First-principles data

* FePd5Sb in P4/mmm, -2.25% uniaxial strain along [110]: DFT (PBEsol) density of states N(E) averaged over approximately EF ± 0.4 eV 0.542 states/eV per atom, largest on-site spin moment 3.399 μB, total energy per atom referenced to zero strain 4.689 meV/atom, uniaxial normal stress (compression negative) -4.296 GPa
* Pd2Ni in I4/mmm, spins alternating (001) planes: HSE03 (remark: doubtful: the run may have ended in a false, metastable or unconverged electronic or spin state) density of states N(E) averaged over approximately EF ± 0.4 eV 0.402 states/eV per atom, largest on-site spin moment 1.329 μB
* Ta3HfSiC2 in No. 63: AM05 density of states N(E) averaged over approximately EF ± 0.4 eV 0.369 states/eV per atom
* Ru6In5P in Immm: DFT (PBEsol) density of states N(E) averaged over approximately EF ± 0.4 eV 0.790 states/eV per atom
* Ir7CoPd4 in No. 5: HSEsol density of states N(E) averaged over approximately EF ± 0.4 eV 0.693 states/eV per atom, spin polarisation in the vicinity of the Fermi level 1.98 %, largest on-site spin moment 2.422 μB
* Mo2WO8 in No. 164: mTASK density of states N(E) averaged over approximately EF ± 0.4 eV 0.259 states/eV per atom
* Ir9CrSc2 in No. 123: DFT (PBEsol) density of states N(E) averaged over approximately EF ± 0.4 eV 0.824 states/eV per atom, spin polarisation in the vicinity of the Fermi level 1.96 %, largest on-site spin moment 0.326 μB
* In2Bi2AgAu3 in No. 69: hybrid DFT (HSE06) density of states N(E) averaged over approximately EF ± 0.4 eV 0.345 states/eV per atom
* PbGaMg4 in No. 227: DFT (PBEsol) density of states N(E) averaged over approximately EF ± 0.4 eV 0.357 states/eV per atom, energy difference ΔE with respect to the P4/mmm ordered configuration -0.981 meV/atom
* Sn2Rh in No. 62, +3.6% shear, axes [001] and [100]: DFT (r2SCAN) density of states N(E) averaged over approximately EF ± 0.4 eV 0.444 states/eV per atom, total energy per atom referenced to zero strain 3.582 meV/atom, shear stress τ 1.502 GPa
* CrAu2Ni in I-4m2: OFR2 density of states N(E) averaged over approximately EF ± 0.4 eV 0.863 states/eV per atom, largest on-site spin moment 3.386 μB
* In9Ir2Sr in No. 191, under biaxial strain of +1.2% in the (11-20) plane: SG4 density of states N(E) averaged over approximately EF ± 0.4 eV 0.318 states/eV per atom
* PbTa3 in No. 121, -4.5% equibiaxial strain in (110), other strain components zero: hybrid DFT (HSE06) density of states N(E) averaged over approximately EF ± 0.4 eV 0.469 states/eV per atom, total energy per atom referenced to zero strain 101.6 meV/atom, avg. in-plane stress (+ = tension) -19.53 GPa
* Re2Nb2S5Te3 in No. 156, +2% equibiaxial strain in (0001), other strain components zero: rev-vdW-DF2 density of states N(E) averaged over approximately EF ± 0.4 eV 0.783 states/eV per atom, total energy per atom referenced to zero strain 6.528 meV/atom, avg. in-plane stress (+ = tension) 2.595 GPa
* GaZnCu2Te4 in No. 42: DFT (PBEsol) density of states N(E) averaged over approximately EF ± 0.4 eV 0.411 states/eV per atom
* In2Ru in No. 123: r2SCAN+rVV10 density of states N(E) averaged over approximately EF ± 0.4 eV 0.455 states/eV per atom